Calculated properties

Formula, Symmetry, System, Method, Remark, Result
amorphous In-Ga mixed oxide with a molar In-to-Ga ratio of 1:5, -, "O atom (bonded to 1 In and 2 Ga at 1.80 to 2.18 Å), no defects, quench #6", HSE06 on r2SCAN geometries, such values missed their lab check; a learned potential made the glass, ¹⁷O quadrupole coupling C_Q (eQV_zz/h) 5.45 MHz
Co(0001) at a terrace loading of 1.2 F/nm², -, "etch step *CoF + *F → CoF2(g) (the Co is an adatom, and takes F from the terrace), simulation cell with a 0.84 nm² cross-section parallel to the surface", RPBE//r2SCAN+rVV10, not checked against measurements; the product is barely a minimum, "activation energy of the reverse reaction, measured from the adsorbed products -0.02 eV"
uncoated rutile-phase TiO2(110), -, "ordered monolayer of the thiol C11H22S (R-SH → RS* + H*, R = undec-10-enyl, H* on a surface anion)", rev-vdW-DF2, "this kind of calculation missed its lab check; sensitive to the slab's thickness; at one density or more, not every molecule is bonded to the surface; at one density or more, protons moved, so the layer isn't quite the equation's product", "coverage Γ of lowest E per molecule (tested at 2.61, 3.49 and 5.23) 2.61 molecules/nm²"
HfSiO4, I41/amd, "Mn on Hf's site, net spin 3 μB at charge 0 and 4 μB at charge -1", HSE06, "such barriers missed their lab check, and real ones can be far lower", Marcus barrier for hole capture in charge state -1 0.00 eV
O2 on clean Ru(10-10), -, "molecular adsorption, coverage 1.09 nm⁻²", r2SCAN+rVV10, "at best metastable, as a reacted form is lower in r2SCAN+rVV10", E_def(surface) 0.26 eV; E_def(adsorbate) 1.20 eV; E_int between the deformed adsorbate and surface -3.59 eV; Ec^nl contribution to E_ads -0.20 eV; ΔE_ZPE on adsorption 0.03 eV; largest harmonic wavenumber of the adsorbed species 857 1/cm
a-HfO2 on monolayer WSe2, -, O atom (bonded to 3 Hf at 2.04 to 2.16 Å; 3.1 Å from the defect's centre; 6.1 Å into the amorphous HfO2 from the other interface) at an O vacancy (charge 0; 6.4 Å into the amorphous HfO2 from the interface) in a stack, PBEsol ΔSCF on HSE06+D3(BJ) geometries, atoms' shifts narrowly missed their lab check; one small model of the interface, "O 1s core-level shift relative to the same atom in the defect-free structure -0.04 eV; initial-state contribution to the O 1s core-level shift relative to the same atom without the defect -0.01 eV; O 1s chemical shift due to final-state effects, relative to the same atom in the defect-free system -0.03 eV"
reaction NbI5* → NbI4* + I* on Si-terminated NbSi2(10-12) precovered with 6.5 CH3 per nm², -, 1.53 nm² of surface per periodic cell, RPBE//rev-vdW-DF2, "the barrier may be far too high, as the path may not begin at the reactant's lowest pose; the surface itself rearranges; the layer rearranges into a higher form than its reference, and a lower one may exist; may include a further rebuilding of the surface; it binds differently on the clean surface", "change in transition-state energy from the clean surface, with both energies relative to the gas 5.48 eV"
"SiH2C(CH3)(NCH3)2 adsorbed on the NiSi (010) facet terminated by nickel and silicon (b axis shortest, c axis longest)", -, -, rev-vdW-DF2, -, "minimum bond length from adsorbed-species nitrogen to surface silicon 1.76 angstrom; minimum bond length from adsorbed-species silicon to surface nickel 2.28 angstrom; minimum bond length from adsorbed-species hydrogen to surface nickel 1.67 angstrom; r_max(C–N), adsorbate-internal bonds 1.49 angstrom; C–C bond length in the adsorbate 1.54 angstrom; C-Si bond length of the adsorbed species 1.95 angstrom"